Simulation summary

Crystal & Symmetry & Case & Functional & Remark & Result \\
\hline
the Rh vacancy on Rh-terminated Pnma Rh2Si(100) & - & ideal cut, lowest-energy termination & DFT (r2SCAN) & this method missed its lab check on pure metals' adatoms; a lower path may exist; a lower form of the defect may exist & migration barrier (across [010]) 2.33 eV; activation energy of diffusion, formation plus migration (across [010], stoichiometric crystal at 300 °C) 2.60 eV \\
beta-Si3N4 & P63/m & Pt migration by the interstitial mechanism, path: the lowest for long-range travel along one line, charge 0 & DFT (r2SCAN) & not checked against measurements & migration barrier 0.51 eV; migration volume (positive if pressure raises the barrier) -0.2 Å³; slope of the migration barrier with tensile biaxial strain in the (001) plane -25 meV/%; slope of the migration barrier with tensile strain under uniaxial stress along [100] (minimum over orientations) -96 meV/%; slope of the migration barrier with tensile strain under uniaxial stress along [100] (maximum over orientations) 60 meV/% \\
Mo & Im-3m, No. 229 & migration of the Ge_Mo–V_Mo pair, path: the lowest for long-range travel & DFT (PBEsol) & - & migration barrier 1.45 eV \\
β-Ga2O3 & - & migration of the Be_Ga–V_Ga pair, path: the lowest for long-range travel along one line, charge -4 & DFT (PBEsol) & the pair may not be bound; not checked against measurements & migration barrier 1.48 eV \\
ordered Hf0.5Zr0.5O2 & Pc, No. 7 & Co_i migration, an ordered alloy, path: the lowest for long-range travel along one line, charge +3 & DFT (r2SCAN) & a change of spin could lower the barrier; not checked against measurements & migration barrier 3.15 eV \\
ferroelectric orthorhombic HfO2 & - & Br_i migration, path: the lowest for long-range travel along one line, charge +1 & DFT (r2SCAN) & not checked against measurements & migration barrier 1.04 eV \\
sinoite (Si2N2O) & - & Zn_i migration, path: the lowest for long-range travel along one line, charge 0 & DFT (PBEsol) & not checked against measurements & migration barrier 0.43 eV; migration volume (positive if pressure raises the barrier) 1.3 Å³; slope of the migration barrier with tensile biaxial strain in the (001) plane -57 meV/%; slope of the migration barrier with tensile strain under uniaxial stress along [100] -4 meV/% \\
monoclinic ZrO2 & P21/c & C migration by the interstitial mechanism, path: the lowest for long-range travel along one line, charge +4 & hybrid DFT (HSE06) & not checked against measurements & migration barrier 0.91 eV \\
HfB2 & P6/mmm, No. 191 & hafnium vacancy migration, self-diffusion & DFT (r2SCAN) & not checked against measurements; activation energies built on it missed their lab check & migration barrier (within the (001) plane) 6.67 eV; upper bound on the migration barrier (in all three dimensions) 8.99 eV \\
diffusion of the Si vacancy along the coincidence interface of Si-terminated CoSi2(111) with N-terminated WC-type TaN(0001) & - & matched at 7:12 surface cells, rotated by 10.9°, TaN strained by -2.2% and -2.2% & DFT (r2SCAN) & this method missed its lab check; an idealized interface; a lower structure may exist; the clean interface may be only metastable & migration barrier (along [-101]) 2.35 eV; migration barrier (along [1-21]) 2.35 eV; migration barrier in the easiest direction minus the bulk's 0.44 eV; migration barrier in the easiest direction minus the bulk's, plus the segregation energy -0.96 eV \\
Ti5Si3 & P6_3/mcm, No. 193 & vacancy-mediated migration of silver, on Ti's site, paired with a vacancy of Ti & optB86b-vdW on r2SCAN geometries & not checked against measurements; activation energies built on it missed their lab check & migration barrier (along [001]) 2.69 eV; upper bound on the migration barrier (in all three dimensions) 3.14 eV; top of the highest hop in which the guest moves (above the lowest guest-vacancy pair) 1.32 eV \\
NiAl & Pm-3m & W migration by the vacancy mechanism, on Ni's site, paired with a vacancy of Ni & RPBE on r2SCAN geometries & not checked against measurements; an upper bound; activation energies built on it missed their lab check & migration barrier (in all three dimensions) 2.54 eV; top of the highest hop in which the guest moves (above the lowest guest-vacancy pair) 2.58 eV \\